Q: What does transition-state theory on ωB97M-V//r²SCAN+rVV10 give for the reaction N-SiH2I* + NH3 → N-SiH2(NH2)* + HI (co-reactant's ligand exchange; following N-H* + SiH2I2 → N-SiH2I* + HI; the grafted Si is bonded to one NH of the surface) on β-Si3N4(0001) with 6.0 NH2 and 6.0 NH per nm² (1.50 nm² cell) (remark: r2SCAN+rVV10 missed its lab check on barriers; the products lie above the transition state)?
A: The log10 of the surface reaction rate constant in s⁻¹, starting from the adsorbed state, at 300 °C is 7.5 and the log10 of the surface reaction rate constant in s⁻¹, starting from the adsorbed state, at 400 °C is 8.0.

Task: estimate the harmonic transition-state theory on optB88-vdW//rev-vdW-DF2 result for the C2H4* + O* → CH2CH* + OH* step on the (111) surface of Mo (remark: the same calculation in rev-vdW-DF2 missed its lab check on barriers).
Answer: log10 of the forward rate coefficient in s⁻¹ per surface site at 200 °C, for unit coverages of the reactants 1.6, log10 of the forward rate coefficient in s⁻¹ per surface site at 300 °C, for unit coverages of the reactants 3.5, log10 of the forward rate coefficient in s⁻¹ per surface site at 400 °C, for unit coverages of the reactants 4.9 and 300 °C reverse rate constant per site at unit coverages, log10(k/s⁻¹) 7.9

Task: estimate the r²SCAN + one-dimensional multiphonon theory with HSE06 coupling result for Au on a lattice site in germanium (Ge) (spin magnetic moments of 0 and 1 μB in charge states -1 and -2, respectively) (remark: the spin is unsure; one charge would lose its carrier to a band; from an extrapolated curve; other routes probably dominate; such values missed their lab check badly, and real capture can be far faster).
Answer: direct MPE hole capture cross section at room temperature (initial charge -2) 2.9e-22 cm²

Q: What does PBE0-D3(BJ)/SMD//B3LYP-D4 with no outer waters and a literature proton hydration energy give for the aqueous equilibrium [WO(O2)2(OH)(H2O)]⁻ ⇌ [WO(O2)2(OH)2]²⁻ + H⁺ (ligand, in any protonation state: peroxide) (remark: the same calculation in ωB97M-V/SMD missed its lab check; the method's mean absolute error on like measurements is 4.1 log units)?
A: The pKa value at 25 °C is 15.0.

Task: estimate the ωB97X-D3(BJ) result for gaseous MoCl(NH2) (name: amidochloromolybdenum).
Answer: zero-point vibrational energy (ZPVE) 0.707 eV, lowest harmonic vibrational frequency 93 cm^-1 and highest harmonic vibrational frequency 3620 cm^-1

Q: What does r²SCAN-D4//PBE0-D3(BJ) give for the gas-phase reaction RuCp(dmpd) + NH3 → Ru(dmpd)(NH2) + CpH (dmpd: 2,4-dimethylpentadienyl) (remark: not checked against measurements)?
A: The ΔrH(298 K) is 221.1 kJ mol⁻¹.

Q: What does vdW-DF2 give for aniline adsorbed on bare TiN(100) (adsorbed as the whole molecule, 0.86 per square nanometre) (remark: the same calculation in r2SCAN+rVV10 missed its lab check)?
A: The adsorption energy, defined as E(adsorbate/surface) − E(surface) − E(free adsorbate) is -1.00 eV.

Task: estimate the B2GP-PLYP-D3(BJ)//ωB97X-D3(BJ) result for the gas-phase ion-pair formation e⁻ + WHCl2 → WCl2⁺ + H⁻ + e⁻ (remark: not checked against measurements).
Answer: thermochemical reaction threshold ΔE(0 K) 10.35 eV

Q: What does r²SCAN+rVV10//rev-vdW-DF2 give for the reaction H2* → 2 H* on Si-terminated tetragonal MoSi2(112) precovered with 12.1 Si per nm² (supercell area of 1.24 nm²) (remark: not checked against measurements; the surface itself rearranges; the layer rearranges into a lower form than its reference)?
A: The ΔE of reaction with adsorbates at infinite separation is -1.58 eV.

Q: What does r²SCAN+rVV10 give for polar orthorhombic (Pca21) HfO2 with Sr on 3.12% of the cation sites and compensating vacancies on 1.56% of the O sites ((111) film at -1% biaxial strain, one quasi-random Hf31SrO63 cell)?
A: The volume per cation is 32.97 Å³, the mean polar displacement of the anions from their fluorite sites is 0.288 Å and the mean in-plane stress (tensile positive) is -4.0 GPa.

Task: estimate the rev-vdW-DF2//r²SCAN+rVV10 result for the reaction [C2H5O]* + Ru(PhEt)(Et-chd) → [C2H5O]Ru(PhEt)* + Et-chd (Ru(PhEt)(Et-chd) = (1-ethyl-1,4-cyclohexadiene)(ethylbenzene)ruthenium) at a full inhibitor layer of ethanol (bound by EtOH → C2H5O* + ½ H2; 5.7 per nm²) on clean ruthenium (0001) surface (surface cell area 1.57 nm²) (remark: not checked against measurements).
Answer: net reaction energy with reactants and products at infinite separation 2.83 eV

Task: estimate the GGA-PBEsol result for Pca2₁ HfO2:N (6.25% anion-site substitution, 3.12% of O sites vacant for charge compensation) (σ = 0, Hf32O58N4 supercell) (remark: not checked against measurements).
Answer: Hill-averaged bulk modulus 220 GPa and GH 102 GPa